Simulation summary

Q: What does r²SCAN+rVV10 give for tetragonal P42/nmc Hf<sub>0.5</sub>Zr<sub>0.5</sub>O<sub>2</sub> with Ce substituting 12.5% of the cations (Hf<sub>14</sub>Zr<sub>14</sub>Ce<sub>4</sub>O<sub>64</sub> SQS supercell, one configuration, matched to the polar phase's (111) plane at -2% biaxial strain, own lowest-energy orientation) (remark: not checked against measurements; the tetragonal cell is distorted, and is tetragonal only on average)?
A: The mean optical permittivity is 5.16.

Task: estimate the DFT-LDA result for scandium- and hydrogen-doped tetragonal HfO<sub>2</sub> (space group P42/nmc) with Sc on 3.12% of the cation sites and H on 1.56% of the anion sites (zero stress, one Hf<sub>31</sub>ScO<sub>63</sub>H special quasirandom structure (SQS)) (remark: not checked against measurements).
Answer: mean optical permittivity 5.24

Q: What does r²SCAN+rVV10 give for vacancy-compensated Zn-doped Hf<sub>0.5</sub>Zr<sub>0.5</sub>O<sub>2</sub> (monoclinic, P21/c) with 6.25% Zn on cation sites and 3.12% vacancies on O sites (zero stress, one Hf<sub>15</sub>Zr<sub>15</sub>Zn<sub>2</sub>O<sub>62</sub> special quasirandom structure (SQS)) (remark: not checked against measurements)?
A: The mean optical permittivity is 4.64.

Q: What does r²SCAN give for Y/V co-substituted ZrO<sub>2</sub> (monoclinic, P21/c) with cation fractions of 9.38% and 9.38%, respectively (zero stress, one Zr<sub>26</sub>Y<sub>3</sub>V<sub>3</sub>O<sub>64</sub> special quasirandom structure (SQS)) (remark: not checked against measurements)?
A: The mean optical permittivity is 5.02.

Q: What does r²SCAN+rVV10 give for tetragonal (P42/nmc) HfO2 with La on 6.25% of the cation sites and Ta on 6.25% of the cation sites (clamped to the polar phase's (001) plane at -2% biaxial strain, in its own lowest orientation, one quasi-random Hf28La2Ta2O64 cell) (remark: not checked against measurements; the tetragonal cell is distorted, and is tetragonal only on average)?
A: The mean optical permittivity is 4.72.

Task: estimate the DFT-LDA result for Sc/Ta co-substituted ZrO<sub>2</sub> (monoclinic, P21/c) with cation fractions of 3.12% and 3.12%, respectively (zero stress, one Zr<sub>30</sub>ScTaO<sub>64</sub> special quasirandom structure (SQS)) (remark: not checked against measurements).
Answer: mean optical permittivity 5.32

Q: What does HSE give for monoclinic (P21/c) ZrO2 with Al on 6.25% of the cation sites and Ta on 6.25% of the cation sites (stress-free, one quasi-random Zr28Al2Ta2O64 cell) (remark: not checked against measurements)?
A: The mean optical permittivity is 4.49.

Q: What does r²SCAN give for polar orthorhombic (Pca21) HfO2 with Bi on 12.5% of the cation sites and compensating vacancies on 3.12% of the O sites (stress-free, one quasi-random Hf28Bi4O62 cell) (remark: not checked against measurements)?
A: The mean optical permittivity is 4.88.